Calculated properties

CsClO₂ (space group Cmcm)
functional: r2SCAN
electrons per atom (filled shells, Cs 5p): 6.0
band centre from the valence band top (filled shells, Cs 5p): -7.84 eV
electrons per atom (filled shells, Cl 3p): 3.5
band centre from the valence band top (filled shells, Cl 3p): -6.09 eV
electrons per atom (filled shells, O 2p): 4.7
band centre from the valence band top (filled shells, O 2p): -3.67 eV

Y₃RhAg₂ (space group P3̄m1)
functional: r2SCAN
electrons per atom (filled shells, Y 4d): 2.1
band centre from the Fermi level (filled shells, Y 4d): -2.01 eV
electrons per atom (filled shells, Rh 4d): 8.4
band centre from the Fermi level (filled shells, Rh 4d): -2.24 eV
electrons per atom (filled shells, Ag 4d): 9.7
band centre from the Fermi level (filled shells, Ag 4d): -5.36 eV

Cs₃CdGe₂Br₉ (space group P3̄m1)
functional: r²SCAN+rVV10
electrons per atom (filled shells, Cs 5p): 6.0
band centre from the valence band top (filled shells, Cs 5p): -7.59 eV
electrons per atom (filled shells, Cd 4d): 10
band centre from the valence band top (filled shells, Cd 4d): -8.25 eV
electrons per atom (filled shells, Ge 4s): 1.9
band centre from the valence band top (filled shells, Ge 4s): -6.50 eV

FeV2(PO4)3 (space group P-1)
functional: r²SCAN+U
electrons per atom (filled shells, O 2p): 5.0
band centre from the valence band top (filled shells, O 2p): -4.85 eV

Ti₆GeC₃ (space group P2₁/m)
functional: r2SCAN
electrons per atom (filled shells, C 2p): 3.4
band centre from the Fermi level (filled shells, C 2p): -3.47 eV

C₁₄H₁₂CoN₄O₂ (space group C2/c)
functional: r²SCAN+rVV10
electrons per atom (filled shells, Co 3d): 7.2
band centre from the valence band top (filled shells, Co 3d): -2.10 eV
electrons per atom (filled shells, C 2p): 2.6
band centre from the valence band top (filled shells, C 2p): -5.60 eV
electrons per atom (filled shells, O 2p): 4.6
band centre from the valence band top (filled shells, O 2p): -4.91 eV

Rh4GaAs (space group Pmc21)
functional: r2SCAN
electrons per atom (filled shells, Rh 4d): 8.3
band centre from the Fermi level (filled shells, Rh 4d): -2.68 eV
electrons per atom (filled shells, Ga 4s): 1.1
band centre from the Fermi level (filled shells, Ga 4s): -7.45 eV
electrons per atom (filled shells, Ga 4p): 2.1
band centre from the Fermi level (filled shells, Ga 4p): -3.90 eV

Y₂Ir₃PdSi₄ (space group P4̄m2)
functional: r2SCAN
electrons per atom (filled shells, Y 4d): 2.1
band centre from the Fermi level (filled shells, Y 4d): -2.91 eV
electrons per atom (filled shells, Ir 5d): 8.1
band centre from the Fermi level (filled shells, Ir 5d): -3.49 eV
electrons per atom (filled shells, Pd 4d): 9.2
band centre from the Fermi level (filled shells, Pd 4d): -4.33 eV